GaAl3P3Bi [R3m] by DFT (LDA) (remark: doubtful: the gap is so narrow that the bands may be inverted) => hole effective mass mh* harmonically averaged over directions 0.225 m₀
ordered Ga0.2Al0.8P0.4As0.6 [#119] by PBEsol+D3(BJ) => hole effective mass mh* harmonically averaged over directions 0.250 m₀
In2Ga3P4Sb [Cm] by GAM => hole effective mass mh* harmonically averaged over directions 0.186 m₀
AgZnGaS3 [Cm], +2% biaxial strain in the (001) plane by mBJ (remark: doubtful) => hole effective mass mh* harmonically averaged over directions 1.633 m₀